Computed values

bare m-ZrO2(001) surface, ordered monolayer of the thiol C18H38S (R-SH → RS* + H*, R = octadecyl, H* on a surface anion), 2.48 molecules per nm², 2 per cell by optB88-vdW on rev-vdW-DF2 geometries (remark: this kind of calculation missed its lab check; such changes were mostly too negative; the surface may rebuild to a lower form; includes a rearrangement of the surface) → change in work function on coating (the step in the vacuum level, with no band bending) -0.58 eV
bare (0001) surface of α-Al2O3, ordered monolayer of the phosphonic acid C7H9O3P (R-PO(OH)2 → RPO3H* + H*, R = benzyl, H* on a surface anion), 3.41 molecules per nm², 2 per cell by optB88-vdW on rev-vdW-DF2 geometries (remark: this kind of calculation missed its lab check; such changes were mostly too negative; protons moved, so the layer isn't quite the equation's product; includes a rearrangement of the surface) → change in work function on coating (the step in the vacuum level, with no band bending) -0.25 eV
hydroxylated rutile SnO2(110), with 4.7 terminal OH and 4.7 bridging OH per nm², ordered monolayer of the aminosilane C8H21NSi (O-H* + R-SiMe2(NMe2) → O-SiMe2R* + HNMe2, R = butyl), 3.11 molecules per nm², 2 per cell by BEEF-vdW on rev-vdW-DF2 geometries (remark: this kind of calculation missed its lab check; sensitive to the slab's thickness; such changes were mostly too negative) → change in work function on coating (the step in the vacuum level, with no band bending) -0.40 eV
clean cobalt (0001) surface, ordered monolayer of the alcohol C18H38O (R-OH → RO* + ½ H2, R = octadecyl), 5.44 molecules per nm², 2 per cell by r2SCAN+rVV10 on rev-vdW-DF2 geometries (remark: this kind of calculation missed its lab check; such changes were mostly too negative) → change in work function on coating -2.13 eV
bare MgO(100), ordered monolayer of the thiol C18H38S (R-SH → RS* + H*, R = octadecyl, H* on a surface anion), 3.25 molecules per nm², 2 per cell by rev-vdW-DF2 (remark: this kind of calculation missed its lab check; such changes were mostly too negative; protons moved, so the layer isn't quite the equation's product) → change in work function on coating (the step in the vacuum level, with no band bending) 0.57 eV
clean aluminum (111) surface, ordered monolayer of the phosphonic acid C8H19O3P (R-PO(OH)2 → RPO3* + H2, R = octyl), 3.63 molecules per nm², 1 per cell by optB88-vdW on rev-vdW-DF2 geometries (remark: this kind of calculation missed its lab check; such changes were mostly too negative; noisy by about 0.05 eV; a thicker slab binds a little more weakly) → change in work function on coating -1.11 eV
pristine (10-10) surface of wurtzite ZnO, ordered monolayer of the carboxylic acid C9H18O2 (R-COOH → RCOO* + H*, R = octyl, H* on a surface anion), 3.98 molecules per nm², 2 per cell by BEEF-vdW on rev-vdW-DF2 geometries (remark: this kind of calculation missed its lab check; such changes were mostly too negative) → change in work function on coating (the step in the vacuum level, with no band bending) -0.55 eV
clean silver (111) surface, ordered monolayer of the sulfonic acid C12H26O3S (R-SO3H → RSO3* + ½ H2, R = dodecyl), 4.63 molecules per nm², 1 per cell by r2SCAN+rVV10 on rev-vdW-DF2 geometries (remark: this kind of calculation missed its lab check; such changes were mostly too negative) → change in work function on coating -1.05 eV
clean nickel (111) surface, ordered monolayer of the amine C8H19N (R-NH2 → RNH2*, R = octyl), 3.85 molecules per nm², 1 per cell by r2SCAN+rVV10 on rev-vdW-DF2 geometries (remark: this kind of calculation missed its lab check; such changes were mostly too negative) → change in work function on coating -2.65 eV
clean gold (111) surface, ordered monolayer of the phosphonic acid C6H6F9O3P (R-PO(OH)2 → RPO3H* + ½ H2, R = 1H,1H,2H,2H-perfluorohexyl), 2.75 molecules per nm², 1 per cell by BEEF-vdW on rev-vdW-DF2 geometries (remark: this kind of calculation missed its lab check; such changes were mostly too negative; without the herringbone reconstruction) → change in work function on coating 0.95 eV
clean rhenium (0001) surface, ordered monolayer of the phosphonic acid C8H19O3P (R-PO(OH)2 → RPO3H* + ½ H2, R = octyl), 4.36 molecules per nm², 2 per cell by BEEF-vdW on rev-vdW-DF2 geometries (remark: this kind of calculation missed its lab check; such changes were mostly too negative) → change in work function on coating -2.42 eV
bare tetragonal SrTiO3(001), SrO-ended, ordered monolayer of the carboxylic acid C7H6O2 (R-COOH → RCOO* + H*, R = phenyl, H* on a surface anion), 3.3 molecules per nm², 1 per cell by BEEF-vdW on rev-vdW-DF2 geometries (remark: this kind of calculation missed its lab check; such changes were mostly too negative) → change in work function on coating (the step in the vacuum level, with no band bending) 1.41 eV
clean platinum (111) surface, ordered monolayer of the carboxylic acid C3H6O2 (R-COOH → RCOO* + ½ H2, R = ethyl), 4.28 molecules per nm², 2 per cell by r2SCAN+rVV10 on rev-vdW-DF2 geometries (remark: this kind of calculation missed its lab check; such changes were mostly too negative) → change in work function on coating -2.02 eV
uncovered (0001) surface of the hexagonal phase of La2O3, ordered monolayer of the amine C10H6F17N (R-NH2 → RNH2*, R = 1H,1H,2H,2H-perfluorodecyl), 2.49 molecules per nm², 1 per cell by rev-vdW-DF2 (remark: this kind of calculation missed its lab check; such changes were mostly too negative) → change in work function on coating (the step in the vacuum level, with no band bending) -0.59 eV
clean rhodium (111) surface, ordered monolayer of the alcohol C12H26O (R-OH → RO* + ½ H2, R = dodecyl), 4.02 molecules per nm², 1 per cell by BEEF-vdW on rev-vdW-DF2 geometries (remark: this kind of calculation missed its lab check; such changes were mostly too negative) → change in work function on coating -1.26 eV
clean TiO2 anatase (101), ordered monolayer of the thiol C7H8S (R-SH → RS* + H*, R = benzyl, H* on a surface anion), 5.17 molecules per nm², 2 per cell by r2SCAN+rVV10 on rev-vdW-DF2 geometries (remark: this kind of calculation missed its lab check; such changes were mostly too negative; protons moved, so the layer isn't quite the equation's product) → change in work function on coating (the step in the vacuum level, with no band bending) -1.18 eV
unmodified GaN (10-10) surface, ordered monolayer of the carboxylic acid C7H5F9O2 (R-COOH → RCOO* + H*, R = 1H,1H,2H,2H-perfluorohexyl, H* on a surface anion), 2.43 molecules per nm², 2 per cell by r2SCAN+rVV10 on rev-vdW-DF2 geometries (remark: this kind of calculation missed its lab check; such changes were mostly too negative) → change in work function on coating (the step in the vacuum level, with no band bending) -0.06 eV
bare NiAl(110), ordered monolayer of the thiol C4H10S (R-SH → RS* + ½ H2, R = butyl), 4.33 molecules per nm², 1 per cell by optB88-vdW on rev-vdW-DF2 geometries (remark: this kind of calculation missed its lab check; such changes were mostly too negative; noisy by about 0.05 eV) → change in work function on coating -1.24 eV
clean molybdenum (110) surface, ordered monolayer of the carboxylic acid C12H22O2 (R-COOH → RCOO* + ½ H2, R = undec-10-enyl), 3.58 molecules per nm², 1 per cell by BEEF-vdW on rev-vdW-DF2 geometries (remark: this kind of calculation missed its lab check; such changes were mostly too negative; a carboxylate has bent over, and binds through its carbon too) → change in work function on coating -0.43 eV
clean iridium (111) surface, ordered monolayer of the sulfonic acid C12H26O3S (R-SO3H → RSO3* + ½ H2, R = dodecyl), 3.93 molecules per nm², 1 per cell by rev-vdW-DF2 (remark: this kind of calculation missed its lab check; such changes were mostly too negative) → change in work function on coating -0.44 eV
unmodified RuAl (110) surface, ordered monolayer of the amine C10H6F17N (R-NH2 → RNH2*, R = 1H,1H,2H,2H-perfluorodecyl), 3.19 molecules per nm², 2 per cell by optB88-vdW on rev-vdW-DF2 geometries (remark: this kind of calculation missed its lab check; r2SCAN+rVV10's magnetism here may be an artefact; such changes were mostly too negative; noisy by about 0.05 eV) → change in work function on coating -1.07 eV
pristine (110) surface of rutile GeO2, ordered monolayer of the phosphonic acid C6H7O3P (R-PO(OH)2 → RPO3H* + H*, R = phenyl, H* on a surface anion), 4.2 molecules per nm², 3 per cell by r2SCAN+rVV10 on rev-vdW-DF2 geometries (remark: this kind of calculation missed its lab check; sensitive to the slab's thickness; such changes were mostly too negative; not every molecule is bonded to the surface; protons moved, so the layer isn't quite the equation's product) → change in work function on coating (the step in the vacuum level, with no band bending) -3.11 eV
4H-SiC(0001), with one OH on each top Si atom, ordered monolayer of the silanetriol C11H26O3Si (O-H* + R-Si(OH)3 → O-Si(OH)2R* + H2O, R = undecyl), 4.88 molecules per nm², 2 per cell by optB88-vdW on rev-vdW-DF2 geometries (remark: this kind of calculation missed its lab check; on the hexagonally stacked one of this polytype's two terraces; such changes were mostly too negative; the silanes aren't cross-linked; the uncoated slab has two close forms, which differ in work function) → change in work function on coating (the step in the vacuum level, with no band bending) 0.64 eV